Simulation summary

When the reaction O-Zr(NEtMe)3* + O3 → O-Zr(NEtMe)2(NMeCHMe-OOOH)* (oxidant's insertion; following O-H* + Zr(NEtMe)4 → O-Zr(NEtMe)3* + HNEtMe; the grafted Zr is bonded to one O and one OH of the surface) on α-cristobalite SiO<sub>2</sub>(101) with 4.9 single Si-OH groups per nm² (slab model with a 1.63 nm² lateral cell) is calculated with rev-vdW-DF2//r2SCAN+rVV10 (remark: not checked against measurements), the E(product) − E(separated reactants) is -2.14 eV.

When In on Hf's site next to S on O's site in monoclinic HfO2 [P21/c] (charge +3, on the O site with 4 Hf at 2.14 to 2.25 Å) is calculated with DFT-r2SCAN, the net Bader charge of one oxygen atom located 2.1 Å from the centre of the defect is -1.28 e, the q<sub>Bader</sub>(O) averaged over 3 atoms 2.2 Å from the defect center is -1.30 e, the O QTAIM charge (single atom, 2.7 Å from the defect centre, lower-valued of 2 site types there) is -1.33 e, the Bader charge of one O atom 2.7 Å from the defect center (higher value of the 2 types at that distance) is -1.25 e, the net Bader charge of one oxygen atom located 3.0 Å from the centre of the defect is -1.31 e and the net Bader charge of one hafnium atom located 3.1 Å from the centre of the defect is 2.64 e.

We ran LC-ωPBE-D3(BJ)/SMD//B3LYP-D4 on the aqueous cleavage of the Si-O bond of SiF-O at a corner of the cube Si8O12, whose other corners bear H (a cluster model of SiO2) by water (3 further explicit waters, in pure water, associative path) (remark: this method missed its lab check; in ωB97M-V/SMD it lies below a neighboring minimum, so is no barrier from that side) and found that its ΔG‡(TS1) vs. separated reactants (Si–O formation, 25 °C) is 51.7 kJ/mol.

We ran DFT-r2SCAN on a Hf-on-Ga substitution paired with a Ga monovacancy in beta-gallium oxide [C2/m] (charge -2, on the Ga site with 4 O at 1.84 to 1.87 Å, atom: O with 2 Ga at 1.95 to 1.96 Å and 1 Hf at 2.04 Å, 2.0 Å from the defect) and found that its net Bader charge on O in the ground state is -1.30 e and its defect-induced change in the Bader charge on oxygen is 0.00 e.

We ran BEEF-vdW on rescaled rev-vdW-DF2 geometries on S absorbed interstitially just under the Si-terminated (112) surface of WSi<sub>2</sub> (tetragonal) (1.2 sulfur atoms per nm², in the most stable of the sites lying 2.15 to 4.3 Å under the surface) (remark: the same calculation in rev-vdW-DF2 missed its lab check on pure metals; metastable, as a structure with a displaced host atom lies over 1 eV lower) and found that its E<sub>abs</sub>(S) relative to gas-phase H<sub>2</sub>S minus H<sub>2</sub> (negative = energetically favorable) is 5.77 eV and its energy relative to the S adatom is 7.02 eV.

We ran DFT-r2SCAN on interstitial O in non-crystalline In-Ga oxide of metal ratio In:Ga = 1:5 (where, in charge state 0, a peroxide bond joins an O lying 2.00 and 2.02 Å from two Ga atoms to an O lying 1.86 Å from Ga and 2.52 Å from In) (remark: a learned potential made the glass; not checked against measurements, and a related check on crystals missed; a single hole may be bound too weakly; one site in one model; includes a lasting rearrangement of the glass) and found that its correlation energy U is -0.59 eV.

When the H_Si defect 5.1 Å beneath the Si/Ti-terminated (0001) surface of Ti<sub>5</sub>Si<sub>3</sub> (H at the side of the vacancy, vacancy formation included) is calculated with rev-vdW-DF2, the signed vertical distance of H above the clean slab's top atoms is -5.79 Å, the Δr(H) relative to the lattice site is 1.22 Å, the closest hydrogen–titanium contact distance is 1.91 Å, the AIM atomic charge q_H is -0.70 e and the largest atomic displacement in the host lattice is 0.10 Å.

When a F-on-O substitution paired with an O monovacancy in zirconium silicate (ZrSiO<sub>4</sub>) [I4<sub>1</sub>/amd] (defect charge of +1) is calculated with DFT-r2SCAN (remark: such values missed their lab check), the initial-state ΔBE(O 1s) vs. defect-free crystal (single atom at r = 3.6 Å from defect center) is 0.51 eV, the initial-state ΔBE(O 1s) vs. defect-free crystal (single atom at r = 3.7 Å from defect center) is 0.30 eV, the initial-state ΔBE(O 1s) vs. defect-free crystal (single atom at r = 3.8 Å from defect center) is 0.37 eV, the initial-state ΔBE(O 1s) vs. defect-free crystal (single atom at r = 4.5 Å from defect center) is 0.37 eV and the initial-state ΔBE(O 1s) vs. defect-free crystal (single atom at r = 5.0 Å from defect center) is 0.48 eV.

We ran harmonic transition-state theory on rev-vdW-DF2 on the reaction SiCl3N(C(CH3)(NCH3))(CH3)* → SiCl2N(C(CH3)(NCH3))(CH3)* + Cl* on Ni/Si-terminated NiSi(010) (axes b < a < c) (remark: this method missed its lab check on barriers; the saddle is mainly another motion than the bond's breaking) and found that its log10 of the backward rate constant in site⁻¹ s⁻¹ at 300 °C and unit coverages is -3.0 and its log₁₀ of the surface reaction probability per collision from the gas phase at 300 °C is 0.0.

We ran PBEsol on rescaled r2SCAN geometries on an extra F atom in amorphous Ta36Si14N50 (in one cell, at the highest saddle of the easiest endless path, with nearby atoms Si 2.05, Ta 2.23, Ta 2.23, N 2.27, Ta 2.57 Å away, without zero-point energy) (remark: not checked against measurements; a cell of the glass isn't fully settled; the settled glass's own saddles weren't calculated, which makes the barrier unsure; a most stable site has a host atom moved to another place, and a lower one may have been missed; for H in metallic glasses such barriers are mostly above the measured ones; a learned potential made the glass) and found that its energy barrier to diffusion E<sub>diff</sub> is 2.16 eV.

When the band of the Ge-C stretch of CH3 bonded to Ge (one mode per cell) at the reacting site before the step CH3* + H* → CH4(g) (at two bonded surface atoms (Ge-CH3 and Ge-H)) on Si(110) surface with all other sites capped by H (computational cell 1.3 nm² in area) is calculated with DFT-PBEsol, the harmonic wavenumber is 558 cm⁻¹.

When a B-on-C substitution paired with a Be-on-Si substitution in 4H-silicon carbide (4H polytype, Si(h) and C(k) sites, q = -2, S = 1/2, symmetry ~Cs) is calculated with DFT-HSE06, the net unpaired spin on all boron atoms combined is 0.49 electrons, the net unpaired spin on all beryllium atoms combined is 0.17 electrons, the net unpaired spin on all carbon atoms combined is 0.24 electrons and the net unpaired spin on all silicon atoms combined is 0.10 electrons.